## Th(SO4)(TeO3) [P21/c]
HSE results
calculated least direct gap: 5.89 eV
calculated band gap with spin-orbit coupling: 5.76 eV
calculated least direct gap with spin-orbit coupling: 5.82 eV

## Sr3CaSn4O12 [Pm]
HSE results
calculated least direct gap: 3.75 eV
calculated band gap with spin-orbit coupling: 3.68 eV
calculated least direct gap with spin-orbit coupling: 3.75 eV

## Cs4BeSb2 [R-3m]
HSE results
calculated least direct gap: 1.92 eV
calculated band gap with spin-orbit coupling: 1.69 eV
calculated least direct gap with spin-orbit coupling: 1.75 eV

## NaBa2AgO4 [P4/mmm]
HSE results
calculated least direct gap: 2.38 eV
calculated band gap with spin-orbit coupling: 2.37 eV

## calcium zirconium oxide (CaZrO3) [I4/mcm]
HSE results
calculated least direct gap: 5.36 eV
calculated band gap with spin-orbit coupling: 5.31 eV

## MnIn2VCl6 [P-1]
r2SCAN+U results
calculated least direct gap: 2.53 eV

## Rb2LaYS4 [P2/m]
HSE results
calculated least direct gap: 3.31 eV
calculated band gap with spin-orbit coupling: 3.28 eV

## C4H10Hg2O6P2 [P2_1/c]
HSE results
calculated least direct gap: 4.66 eV
calculated band gap with spin-orbit coupling: 4.53 eV
calculated least direct gap with spin-orbit coupling: 4.67 eV

## W3MoSe8 [P-6m2]
GW (G0W0 from r2SCAN) results
calculated least direct gap: 1.71 eV
quasiparticle weight at valence top: 0.76
quasiparticle weight at conduction bottom: 0.76
calculated band gap with spin-orbit coupling: 1.32 eV
calculated least direct gap with spin-orbit coupling: 1.50 eV

## C6H14AgClN2O4 [P21/m]
HSE results
calculated least direct gap: 6.12 eV
calculated band gap with spin-orbit coupling: 6.00 eV

## AmBrF [P4/nmm]
HSE results
calculated least direct gap: 2.51 eV

## barium calcium carbonate (BaCa(CO3)2) [P2_1/m]
GW (G0W0 from r2SCAN) results
calculated least direct gap: 8.51 eV
quasiparticle weight at valence top: 0.80
quasiparticle weight at conduction bottom: 0.85
calculated band gap with spin-orbit coupling: 8.30 eV
calculated least direct gap with spin-orbit coupling: 8.51 eV